DFT results

Within r2SCAN+rVV10, wurtzite Ge<sub>0.5</sub>Si<sub>0.5</sub> is found to have an energy of formation of 0.0 eV per atom.

Within DFT-r2SCAN, GdYC4 [Cmmm] is found to have an energy of formation of -0.3 eV per atom.

Mg4Te3Br2 [I-4m2] was studied in r2SCAN+rVV10, where its energy of formation equals -1.2 eV per atom.

Within DFT-r2SCAN, Ba<sub>3</sub>Yb<sub>2</sub>Co<sub>2</sub>N<sub>4</sub> [Pccn, orthorhombic] is found to have an energy of formation of -0.8 eV per atom.

TaVO<sub>4</sub> [I4<sub>1</sub>md, tetragonal] was studied in r2SCAN+U, where its energy of formation equals -2.9 eV per atom.

Within DFT-r2SCAN, Y<sub>5</sub>NbMo<sub>2</sub>O<sub>16</sub> [P2/c, monoclinic] is found to have an energy of formation of -3.2 eV per atom.

Within DFT-r2SCAN, CsTi<sub>6</sub>Ge<sub>6</sub>Te<sub>6</sub> [Fmmm, orthorhombic] is found to have an energy of formation of -0.7 eV per atom.

Hf3S4 [R3m] was studied in DFT-r2SCAN, where its energy of formation equals -1.6 eV per atom.

Ca<sub>4</sub>HfN<sub>4</sub> [P-1, triclinic] was studied in DFT-r2SCAN, where its energy of formation equals -1.4 eV per atom.

Mg<sub>6</sub>NiO<sub>8</sub> [Fm-3m, cubic] was studied in r2SCAN+U, where its energy of formation equals -2.6 eV per atom.

calcium [I4/mmm, tetragonal] was studied in DFT-r2SCAN, where its energy of formation equals 0.0 eV per atom.

niobium disulfide [R-3m, rhombohedral] was studied in r2SCAN+D4, where its energy of formation equals -1.2 eV per atom. When NbS2 (phase not stated) is measured, the formation enthalpy is -356 kJ/mol (298.15 K).